First-principles data

Task: estimate the HSE06 result for C substituting for B in Ba3Pt7B2 (C2/m) (1 in 6).
Answer: ΔE$_{sub}$ 2.3 eV

Task: estimate the PBEsol result for the Pd$_\text{Cu}$ defect (12-fold site) in Cu$_7$Al$_6$ (No. 166) (1/28 substitution) (remark: doubtful).
Answer: ΔE$_{sub}$ -1.0 eV

Task: estimate the MACE-MPA-0+D3(BJ) (machine-learned potential) result for the Lu$_\text{Zr}$ defect (site 3 of 3) in HfZr$_3$S$_6$Se$_2$ (No. 10) (1/6 substitution).
Answer: ΔE$_{sub}$ -0.2 eV

Q: What does LDA give for the Ge$_\text{Sb}$ defect (site 2 of 5) in Ga$_2$Al$_4$AsSb$_5$ (No. 5) (1/15 substitution) (remark: doubtful: it includes the strain energy of another functional's geometry)?
A: The ΔE$_{sub}$ is 0.8 eV.

Q: What does rev-vdW-DF2 give for the In$_\text{Sn}$ defect in Pd$_5$Sn$_2$ (No. 15) (1/8 substitution) (remark: doubtful: it includes the strain energy of another functional's geometry)?
A: The ΔE$_{sub}$ is -0.2 eV.

Task: estimate the PBEsol result for the In$_\text{Al}$ defect (next to 1 Au and 3 Ge) in CaAuAl$_4$Ge$_2$ (No. 166) (1/16 substitution).
Answer: ΔE$_{sub}$ 0.4 eV

Task: estimate the MS-PBEl result for the W$_\text{Ti}$ defect in TiPd$_2$Au$_4$ (No. 12) (1/4 substitution) (remark: doubtful: it includes the strain energy of another functional's geometry).
Answer: ΔE$_{sub}$ 2.7 eV

Q: What does HSE06 give for the Pt$_\text{Al}$ defect in double perovskite Sr$_2$AlTaO$_6$ (1/4 substitution) (remark: doubtful: it includes the strain energy of another functional's geometry)?
A: The ΔE$_{sub}$ is 9.0 eV.

Task: estimate the PBEsol result for Pt substituting for Ti in AlB2-type TiB2 (P6/mmm) (1 in 8).
Answer: ΔE$_{sub}$ 5.4 eV

Q: What does optB86b-vdW give for B substituting for C in W2Cr2CN3 (P-6m2) (1 in 4) (remark: doubtful: it includes the strain energy of another functional's geometry)?
A: The ΔE$_{sub}$ is -0.2 eV.

Q: What does TM give for the Al$_\text{Ge}$ defect in Sc$_4$GeS$_2$ (No. 11) (1/4 substitution) (remark: doubtful: it includes the strain energy of another functional's geometry)?
A: The ΔE$_{sub}$ is 1.4 eV.

Task: estimate the r2SCAN+SOC result for the Hg$_\text{Al}$ defect (4-fold site) in ScNiAl$_4$ (No. 11) (1/16 substitution).
Answer: ΔE$_{sub}$ 1.0 eV

Task: estimate the r2SCAN result for the Ga$_\text{Si}$ defect (site 3 of 4) in SnSi$_2$N$_4$ (No. 6) (1/8 substitution).
Answer: ΔE$_{sub}$ 4.0 eV

Q: What does HSE06 give for the Ba$_\text{K}$ defect (8-fold site) in K$_3$ZnF$_6$ (No. 87) (1/9 substitution)?
A: The ΔE$_{sub}$ is -6.9 eV.

Q: What does SevenNet-l3i5 (machine-learned potential) give for Co substituting for Ir (4-fold site) in Mg2Ir5AlB2 (P4/mbm) (1 in 20)?
A: The ΔE$_{sub}$ is 0.2 eV.

Q: What does HSE06 give for the In$_\text{Si}$ defect (site 3 of 3) in Y$_2$Ir$_3$Si$_5$ (No. 15) (1/20 substitution)?
A: The ΔE$_{sub}$ is 1.7 eV.

Q: What does PET-OMat-S (machine-learned potential) give for B substituting for C in Ti2GaC MAX phase (P63/mmc) (1 in 8)?
A: The ΔE$_{sub}$ is 1.3 eV.

Q: What does TM give for the Ir$_\text{Al}$ defect (site 3 of 3) in WAl$_5$ (No. 182) (1/30 substitution) (remark: doubtful: it includes the strain energy of another functional's geometry)?
A: The ΔE$_{sub}$ is -0.6 eV.

Task: estimate the r2SCAN+rVV10 result for the Fe$_\text{Mo}$ defect (15-fold site) in Mo$_4$Ni$_3$ (No. 65) (1/16 substitution) (remark: doubtful: it includes the strain energy of another functional's geometry).
Answer: ΔE$_{sub}$ 0.3 eV

Q: What does PBEsol give for the B$_\text{C}$ defect (next to 4 Si) in Ge$_7$Si$_7$C$_2$ (No. 1) (1/4 substitution)?
A: The ΔE$_{sub}$ is -1.1 eV.

Task: estimate the HSE06 result for the Pb$_\text{Ag}$ defect in wurtz-stannite Ag$_2$CdSnS$_4$ (1/8 substitution).
Answer: ΔE$_{sub}$ 1.1 eV

Task: estimate the r2SCAN result for the Sb$_\text{As}$ defect in CuAl$_3$As$_2$Se$_2$ (No. 115) (1/8 substitution).
Answer: ΔE$_{sub}$ 1.1 eV

Task: estimate the r2SCAN result for the Pd$_\text{Co}$ defect (8-fold site) in MnCo$_3$Ga$_4$ (No. 123) (1/12 substitution) (remark: doubtful: it relaxed to a cell whose proportions differ from the given one's by over 8%).
Answer: ΔE$_{sub}$ -0.6 eV

Q: What does r2SCAN+rVV10 give for the Mg$_\text{Zn}$ defect in Hf$_4$ZnN$_3$ (No. 194) (1/6 substitution)?
A: The ΔE$_{sub}$ is 0.7 eV.